First-principles data

We ran DFT (PBEsol) on FePdSnPb3 [C2] and found that its average distance between Pb and its 15 nearest neighbours is 3.335 angstrom and its average distance between Sn and its 15 nearest neighbours is 3.329 angstrom.